Calculated properties

Ga$_5$La$_4$Y [P4/mmm], (101) slab, 3.6 Å thick by HSE12s → workfunction 3.07 eV
IrBiP [P21/c], (010) surface, 9.4 Å film by HSE12s (remark: doubtful) → workfunction 4.71 eV
CaGa4 [I4/mmm], (100) surface, 6.5 Å film by BEEF-vdW → workfunction 4.26 eV
Sb$_4$Se$_3$Te$_3$ [Immm], (001) slab, 10.8 Å thick by GGA-PBEsol → workfunction 4.37 eV
Ag$_2$O$_2$Pd [Immm], (010) slab, 6.7 Å thick by LAK → workfunction 4.87 eV
AlIrTaTc [F$\bar{4}$3m], (110) slab, 13.1 Å thick by GGA-PBEsol → workfunction 4.71 eV
Mg$_2$RhSi [P6$_3$/mmc], (10$\bar{1}$0) slab, 3.6 Å thick by r2SCAN+SOC → workfunction 2.83 eV
La5Ga4Al [P4/mmm], (101) surface, 10.9 Å film by HSE → workfunction 3.20 eV
La$_5$SSe$_4$ [I4/mmm], (100) slab, 4.2 Å thick by GGA-PBEsol → workfunction 2.58 eV
AlOCl, neutral Al vacancy in a sheet, 24-atom cell by GGA-PBEsol (remark: doubtful) → workfunction 7.76 eV
O$_6$Ti$_2$W, (10$\bar{1}$0) slab, ~13 Å thick, indexed on the ordered crystal's axes by GGA-PBEsol → workfunction 3.42 eV
PdPt$_2$Ti$_2$ [P4/mbm], (100) slab, 3.6 Å thick by rMS-RPBEl → workfunction 4.42 eV
TiIn2 [Cmmm], (100) surface, 6.3 Å film by r²SCAN → workfunction 4.15 eV
AgInSn [F$\bar{4}$3m], (110) slab, 4.7 Å thick by GAM → workfunction 4.07 eV
Ni$_2$PdZr$_2$, (100) slab, ~10 Å thick, indexed on the ordered crystal's axes by GGA-PBEsol → workfunction 3.80 eV
CHf$_2$ [Fd$\bar{3}$m], (001) slab, 13.8 Å thick by GGA-PBEsol → workfunction 3.72 eV
Au8Sb, (110) film, about 13 Å thick, with Pd for the outermost Au by HSE → workfunction 4.69 eV
Ga$_5$NiSc$_6$ [Cmmm], (010) slab, 20.8 Å thick by BEEF-vdW (remark: doubtful: the result may have an error that comes from the set-up or the analysis) → workfunction 3.99 eV
AgInNi$_2$ [P$\bar{3}$m1], (10$\bar{1}$0) slab, 14.6 Å thick by r²SCAN → workfunction 4.17 eV
C$_2$Nb$_5$ [C2/c], (110) slab, 10.0 Å thick by HSE → workfunction 3.83 eV
CoLaPdSb$_2$ [P4/nmm], (110) slab, 9.0 Å thick by HSE → workfunction 4.23 eV
Sc4ZrN5 [Immm], (010) surface, 8.9 Å film by r2SCAN+SOC → workfunction 2.34 eV
Mn$_3$Sn, (10$\bar{1}$0) slab, t ≈ 9 Å, outermost Sn atoms replaced with Pb by HSEsol (remark: doubtful: the result may owe much to the strain of another method's geometry) → workfunction 4.38 eV
Bi$_4$Sc$_5$Sn [I4/m], (110) slab, 19.8 Å thick by GGA-PBEsol → workfunction 4.44 eV